Computed values

compound; space group; functional; V/N [Å³ per atom]
Cd1 Mg4 S2 Se3; R3m, no. 160; LDA; 24.4